Calculated properties

| crystal | system | theory | remark | energy of the crystal that it was cut from relative to the bulk monoclinic (P21/c) phase [meV per cation] |
|---|---|---|---|---|
| unsupported 2-cation-layer (111) slab cleaved from ferroelectric o-Hf0.5Zr0.5O2 (Pca21) | [001] polar axis, Hf and Zr on alternating atomic planes, H2O adsorbed on both surfaces at 4 per 45 Å² each | PBEsol on r2SCAN+rVV10 geometries | not checked against measurements | 55.2 |
| slab model of the orthorhombic Pbcn ZrO2 (011) surface (free-standing, 12 cation layers) | bare slab, Miller indices for a 5.0 × 5.6 × 5.2 Å cell | r2SCAN+rVV10 | not checked against measurements | 142.5 |
| a free-standing (112) film of 8 cation layers cut from tetragonal (P42/nmc) HfO2 | indexed on a 3.6 × 3.6 × 5.2 Å cell, with 1 H2O taken up on each face per 36 Å² cell | PBEsol on r2SCAN+rVV10 geometries | not checked against measurements | 134.8 |